Simulation summary

Formula  Symmetry  Case  Theory  Remark  Result
amorphous InGaZnO4 surface with 6.9 OH groups per nm²  -  loss peak (mostly the antisymmetric deformation of CH3 bonded to Sn; the higher in wavenumber of 2 such) in the infrared difference spectrum (after less before, reacting groups only, field normal to the surface, 20 cm-1 line width) of the step O-SnMe3* + H2O → O-SnMe2(OH)* + CH4 (earlier: SnMe4 binds at O-H and loses Me as CH4), lateral cell size 1.2 nm²  r2SCAN+rVV10  not checked against measurements; one small patch, and a learned potential made the glass; the product may have lower forms  loss of infrared intensity per cell, expressed as that of a single line of equal height 1.7 km/mol
monoclinic zirconium dioxide  P21/c, no. 14  substitutional N impurity at the O site complexed with a substitutional Ti impurity at the Zr site, charge +2, spin 1/2, on the O site with 3 Zr at a mean 2.09 Å, about C1 symmetry, nucleus: N with 1 O at 1.36 Å, 1 Ti at 2.02 Å and 1 Zr at 2.37 Å, part of the defect and with the most spin  HSE06  -  ¹⁴N HFC principal value Aii (lowest in magnitude) -4.09 MHz; ¹⁴N principal hyperfine coupling constant (middle by magnitude) -9.65 MHz; ¹⁴N HFC tensor principal value of greatest magnitude 114 MHz; core-polarization contribution to the ¹⁴N isotropic hyperfine coupling constant -41.8 MHz
wurtzite InN  P63mc  V on In's site, charge +2, no free-carrier scattering, 1e20 defects/cm³, averaged over directions  HSE06 (partly with r2SCAN force constants) + T-matrix and Boltzmann transport  the same calculation in r2SCAN missed its lab check on dopants that give free carriers; the change in the bonds probably reaches beyond the atoms calculated; from a small supercell, whose images affect the defect strongly  lattice thermal conductivity κL at 300 K in the mass-only approximation for defect scattering 86.3 W/mK
N2* on p-cymene-precovered Ru(0001) (0.6 cymene/nm²)  -  1.59 nm² cell, cymene: p-cymene  rev-vdW-DF2  this method missed its lab check on clean surfaces  chemisorption or physisorption energy (negative if bound) -0.75 eV